First-principles data

According to r2SCAN+rVV10//rev-vdW-DF2, the step in which adsorbed CCHCH2CH(O)CHC and adsorbed O react to give adsorbed CCHCH(O)CH2CC and adsorbed OH on W(110) (remark: the same calculation in rev-vdW-DF2 missed its lab check) has a barrier height from the separately adsorbed reactants of 1.60 eV.
According to ωB97M-V//ωB97X-D3(BJ), gaseous MoF5(NHMe) (name: pentafluoro(methylamido)molybdenum) (remark: not checked against measurements) has an IP_vert of 10.87 eV, a VEA of 2.92 eV, an adiabatic electron affinity of 3.61 eV and a vertical detachment energy of the anion of 4.04 eV.
At the r2SCAN+rVV10 level, w-AlN:Sc with Sc at 27.1% of cation sites ((0001) film at +1% biaxial strain, one quasi-random Al35Sc13N48 cell) shows a mean Z* of Al normal to the c axis of 2.62 e, a mean Z*∥(Al), parallel to c of 2.76 e, a mean Z* of Sc normal to the c axis of 2.97 e, a mean Z*∥(Sc), parallel to c of 3.26 e, a mean Z* of N normal to the c axis of -2.72 e and a mean Z*∥(N), parallel to c of -2.90 e.
At the ωB97M-V/C-PCM//B3LYP-D4 level, the reaction in which the HF2⁻ anion in water splits the Si–N bond of Si(NH2)-NH at one vertex of a Si4(NH)6 cage mimicking silicon nitride (all other vertices bearing H) (3 further explicit waters, etchant at 1 mol/L, associative path) (remark: this method missed its lab check) shows a free energy of the pre-reaction complex with respect to the isolated reactants at 25 °C of 42.3 kJ mol⁻¹, a G(TS1) − G(separated reactants) for Si–F formation at 25 °C of 59.2 kJ mol⁻¹, a ΔG of the first intermediate (adduct) vs. separated reactants at 25 °C of -4.9 kJ mol⁻¹, a relative Gibbs energy of the adduct INT2 (25 °C, separated reactants as zero) of -4.5 kJ mol⁻¹ and a ΔG of the product complex vs. separated reactants (25 °C) of -74.6 kJ mol⁻¹.